Within PET-OMat-S (machine-learned potential), CdZnTiSe4 (I-4) is found to have a formation energy of -0.73 eV per atom.

WIr2Ga (P4/mmm) was studied in DFT-r2SCAN, where its cell volume per atom equals 14.4 Å^3/atom.

Within MS1, Fe<sub>2</sub>Rh<sub>3</sub>Ge (P-3m1) (in the Fe<sub>2</sub>Co<sub>3</sub>Ge lattice) is found to have a magnetization M of 1.27 Bohr magnetons per atom.

Within DFT-r2SCAN, Zr<sub>2</sub>CuAsP (P3m1) is found to have an average DOS within approximately ±0.2 eV of the Fermi level of 0.445 states/eV per atom.

TiNb<sub>2</sub>Mo<sub>9</sub> (Immm) was studied in DFT-r2SCAN, where its average DOS within approximately ±0.4 eV of the Fermi level equals 0.530 states/eV per atom.

CsBe<sub>4</sub>As<sub>3</sub> (P4/mmm) was studied in DFT-r2SCAN, where its directional harmonic mean hole mass ⟨1/m<sub>h</sub>*⟩⁻¹ equals 0.281 m_e, its G<sub>H</sub> equals 37.31 GPa, its E<sub>VRH</sub> equals 89.59 GPa, its C11 equals 136.0 GPa and its C12 equals 7.76 GPa.

Al<sub>5</sub>PSb<sub>4</sub> (R3m) ((0001) in-plane biaxial strain of +0.5%) was studied in DFT (LDA) (remark: doubtful: the gap is so narrow that the bands may be inverted), where its electron band mass equals 0.13 m_e.

Ca2AgSbS4 (Cmmm) was studied in DFT-PBEsol, where its cell volume per atom equals 21.5 Å^3/atom.

In4Al3Sb7 (R3m) (-1.5% biaxial strain in the (0001) plane) was studied in DFT-r2SCAN, where its cell volume per atom equals 32.0 Å^3/atom.

hawleyite (CdS) (under +2.25% shear between [110] and [001]) was studied in DFT-r2SCAN, where its directional harmonic mean hole mass ⟨1/m<sub>h</sub>*⟩⁻¹ equals 0.383 m_e, its strain energy per atom equals 1.035 meV/atom and its τ equals 0.581 GPa. In the lab, unstrained CdS (wurtzite, P63mc) shows a hole mass of 0.8 m_e.

Sn<sub>3</sub>S<sub>3</sub>Se<sub>2</sub>Te (P3m1) (+1.6% biaxial (0001) strain at constant perpendicular cell length) was studied in r²SCAN+D3(BJ) (remark: doubtful: the average over energy may be far from the value at the Fermi level itself, and can even change the other way), where its average DOS within approximately ±0.2 eV of the Fermi level equals 0.125 states/eV per atom.

Cr<sub>2</sub>MoS<sub>2</sub>Se<sub>4</sub> (P3m1) was studied in r²SCAN+rVV10, where its strong-absorption onset (α = 10 μm⁻¹) equals 1.353 eV, its 589 nm reflectivity equals 39.54 %, its refractive index n (λ = 589 nm) equals 4.002, its optical constant k at λ = 589 nm equals 1.207, its refractive index n (λ = 193 nm) equals 1.415 and its optical constant k at λ = 193 nm equals 1.779.